{"compound": "Hf2Si(10-10)", "space_group": "P-62m, #189", "system": "18.8 Å slab", "method": "PBEsol", "work function φ [eV]": 3.92}
{"compound": "La2O", "space_group": "P4/mmm", "system": "(110) surface, 12.8 Å film", "method": "r2SCAN", "work function φ [eV]": 2.41}
{"compound": "MgIrP(100)", "space_group": "Pnma, #62", "system": "6.4 Å slab", "method": "MGGAC", "work function φ [eV]": 4.48}
{"compound": "Ru2IrSi3(110)", "space_group": "P4/mmm, #123", "system": "6.3 Å slab", "method": "TM", "work function φ [eV]": 4.88}
{"compound": "Mg8In3(001)", "space_group": "C2/m, #12", "system": "11.1 Å slab", "method": "r2SCAN", "work function φ [eV]": 3.43}
{"compound": "La4Ag3Sn(100)", "space_group": "I4/mmm, #139", "system": "8.1 Å slab", "method": "HSE06", "work function φ [eV]": 3.09}
{"compound": "Ir2CoZn(110)", "space_group": "P4mm, #99", "system": "7.6 Å slab", "method": "r2SCAN", "remark": "doubtful", "work function φ [eV]": 4.99}
{"compound": "Ir2Rh", "system": "(001) film, about 11 Å thick, with Au for the outermost Rh", "method": "rev-vdW-DF2", "work function φ [eV]": 5.82}
{"compound": "Ta2MoN3", "space_group": "P-6m2", "system": "(11-20) surface, 5.8 Å film", "method": "r2SCAN", "work function φ [eV]": 4.46}
{"compound": "ordered WS0.5Te1.5", "space_group": "Pm, #6", "system": "freestanding sheet, 2 ML", "method": "rev-vdW-DF2", "remark": "doubtful", "work function φ [eV]": 4.51}
{"compound": "Nb2MnPd(110)", "space_group": "P4/mmm, #123", "system": "6.1 Å slab", "method": "HSE06", "work function φ [eV]": 4.27}
{"compound": "MoIr(110)", "space_group": "P4/mmm, #123", "system": "9.7 Å slab", "method": "PBEsol", "work function φ [eV]": 4.72}
{"compound": "Ti3Mo2(0001)", "space_group": "R-3m, #166", "system": "18.3 Å slab", "method": "HSE12s", "work function φ [eV]": 3.59}
{"compound": "MgBi2(001)", "space_group": "C2/m, #12", "system": "8.6 Å slab", "method": "vdW-DF3-opt2", "work function φ [eV]": 4.34}
{"compound": "NbNi3", "system": "(0001) slab, thickness of about 13 Å, with substitution of the outermost Nb by Ti", "method": "HISS", "work function φ [eV]": 4.70}
{"compound": "Sc2ZrO(11-20)", "space_group": "P63/mmc, #194", "system": "6.3 Å slab", "method": "HISS", "work function φ [eV]": 3.34}
{"compound": "Co2NiAl", "space_group": "I-4m2", "system": "(100) surface, 5.4 Å film", "method": "r2SCAN", "remark": "doubtful", "work function φ [eV]": 4.54}
{"compound": "In3Se4", "system": "sheet", "method": "r2SCAN", "work function φ [eV]": 5.11}
{"compound": "Y3CuAl5", "space_group": "P-62m", "system": "(10-10) surface, 6.0 Å film", "method": "r2SCAN+D3(BJ)-ATM", "work function φ [eV]": 3.37}
{"compound": "Hf5CN4(001)", "space_group": "I4/mmm, #139", "system": "11.3 Å slab", "method": "PBEsol", "work function φ [eV]": 2.19}
{"compound": "Hf4GePN2(11-20)", "space_group": "P-6m2, #187", "system": "6.6 Å slab", "method": "r2SCAN", "work function φ [eV]": 3.76}
{"compound": "ScAl2Si2(11-20)", "space_group": "P-3m1, #164", "system": "10.3 Å slab", "method": "PBEsol", "work function φ [eV]": 4.25}
{"compound": "Ta5Mo4Ni(110)", "space_group": "P4/mmm, #123", "system": "4.5 Å slab", "method": "BEEF-vdW", "work function φ [eV]": 4.68}
{"compound": "Co6PdNi(11-20)", "space_group": "P3m1, #156", "system": "5.0 Å slab", "method": "r2SCAN+rVV10", "work function φ [eV]": 4.60}
{"compound": "MgSc2Ni", "space_group": "P4/mmm", "system": "(110) surface, 4.5 Å film", "method": "HSE12s", "work function φ [eV]": 3.34}
{"compound": "SrMg2InSn(100)", "space_group": "I4mm, #107", "system": "11.7 Å slab", "method": "PBEsol", "remark": "doubtful: the k-mesh, or the interpolation on it, may be too coarse", "work function φ [eV]": 3.63}
{"compound": "NpOSe", "space_group": "P4/nmm", "system": "(100) surface, 3.8 Å film", "method": "PBEsol+SOC", "remark": "doubtful", "work function φ [eV]": 4.76}
{"compound": "TiAl2(010)", "space_group": "Pmmn, #59", "system": "7.5 Å slab", "method": "LDA", "work function φ [eV]": 3.77}
{"compound": "RhNi2Al3(110)", "space_group": "P4/mmm, #123", "system": "12.3 Å slab", "method": "PBEsol", "work function φ [eV]": 4.88}
{"compound": "Zr4AlAs(101)", "space_group": "P4/mcc, #124", "system": "6.3 Å slab", "method": "r2SCAN+SOC", "work function φ [eV]": 3.51}
{"compound": "Hf2NiC(001)", "space_group": "Cmcm, #63", "system": "6.7 Å slab", "method": "r2SCAN", "work function φ [eV]": 3.51}
{"compound": "MgLaNi2Ga2(11-20)", "space_group": "P-3m1, #164", "system": "8.4 Å slab", "method": "LDA", "work function φ [eV]": 4.04}